DFT results

crystal  space group  system  method  remark  electron work function [eV]
YbOBr  P4/nmm  atomically thin sheet, thickness of 3 layers  r²SCAN+D3(BJ)  -  7.11
Ag7Cu3  P4mm  (110) surface, 6.0 Å film  optPBE-vdW  -  4.63
Ta₈Mo  I4/mmm  (110) surface plane, 13.9 Å slab  HSE06 hybrid DFT  -  4.93
SrRh2As2  I4/mmm  (100) surface, 8.1 Å film  MGGAC  -  3.99
Rh₅NiAl₄  P4/mmm  (110) surface plane, 4.2 Å slab  HSE06 hybrid DFT  -  4.73
Sc3CoAl3Sn2  P-62m  (10-10) surface, 18.0 Å film  r²SCAN+rVV10  -  3.98
ZrAgZn₂  Fm3̄m  (110) surface plane, 6.8 Å slab  HSE06 hybrid DFT  -  4.24
Fe3Si  P63/mmc  (0001) surface, 6.1 Å film  r²SCAN+SOC  doubtful  4.77
NbPtS2Se2  Pm  sheet, 1 layer  HSE06+D3(BJ)  doubtful  5.10
RuIr2Co  -  (100) film, about 8 Å thick ({110} on the underlying tetragonal axes), with Pt for the outermost Ru  DFT (PBEsol)  doubtful  5.40
ZrMoGe  Pnma  (100) surface, 10.5 Å film  DFT-LDA  -  3.43
Rh₂Ge  Pnma  (100) surface plane, 8.1 Å slab  HISS  -  4.60
Ca₂Mg₂Cu  -  (112̄0)-cut slab, thickness ≈ 8 Å, indices referred to the ordered cell  AM05  -  2.41
CuZrP₂  P4/nmm  (100) surface plane, 7.1 Å slab  DFT (PBEsol)  -  4.58
Pd₇Cu₄Ga  P3̄m1  (101̄0) surface plane, 11.0 Å slab  HISS  -  4.71
Y₃Rh₂NiIn₃  P6̄2m  (101̄0) surface plane, 6.4 Å slab  DFT-LDA  -  3.08